## ZrTiN2I2 (Pmm2), ε_[100] = -1.6%, uniaxial
optB88-vdW results
strain-induced change in total energy: 2.773 meV per atom
axial stress under uniaxial loading (tensile positive): -2.408 GPa

## Rb2AgInCl6 double perovskite (Fm-3m), -1% biaxial strain in the (001) plane
PBEsol results
strain-induced change in total energy: 1.189 meV per atom
mean in-plane stress (negative in compression): -0.637 GPa

## NiCu (P-6m2), -3% (0001) biaxial strain, out-of-plane dimension fixed
PET-OMat-S (machine-learned potential) results
strain-induced change in total energy: 30.18 meV per atom
mean in-plane stress (negative in compression): -15.30 GPa

## TiW (Cmmm), biaxial ε∥ = -2%, (001) plane
PBEsol results
remark: doubtful
strain-induced change in total energy: 12.95 meV per atom

## 3C-SiC (F-43m), +4.5% biaxial strain in the (001) plane, other dimensions held
GFN1-xTB (tight binding) results
strain-induced change in total energy: 61.39 meV per atom
mean in-plane stress (negative in compression): 17.74 GPa

## CoNiGeSi (Pmc21), ε_[100] = -3%, uniaxial
MACE-MPA-0 (machine-learned potential) results
strain-induced change in total energy: 2.523 meV per atom
axial stress under uniaxial loading (tensile positive): -2.116 GPa

## L10 AuAg (P4/mmm), biaxial ε∥ = +0.5%, (100) plane
SevenNet-l3i5 (machine-learned potential) results
strain-induced change in total energy: 0.280 meV per atom
mean in-plane stress (negative in compression): 0.503 GPa

## ZnFe2HfO6 (R3), +0.75% shear, axes [0001] and [11-20]
PBE results
strain-induced change in total energy: 0.089 meV per atom
shear stress τ: 0.307 GPa

## RuCo2Si6 (P-3m1), biaxial ε∥ = +2%, (11-20) plane
PBEsol results
remark: doubtful
strain-induced change in total energy: 8.571 meV per atom

## ordered CdS0.8Se0.2 (R3m), biaxial ε∥ = -1.6%, (10-10) plane
PBEsol results
strain-induced change in total energy: 3.562 meV per atom
mean in-plane stress (negative in compression): -1.264 GPa

## ordered Hf0.5Zr0.5O2 (P21), +3.6% (010) biaxial strain, out-of-plane dimension fixed
SevenNet-l3i5 (machine-learned potential) results
strain-induced change in total energy: 35.97 meV per atom
mean in-plane stress (negative in compression): 12.11 GPa

## ordered Mg0.25Zn0.75O (Cm), biaxial ε∥ = -4.5%, (100) plane
PET-OMAD-S (machine-learned potential) results
strain-induced change in total energy: 32.66 meV per atom
mean in-plane stress (negative in compression): -10.14 GPa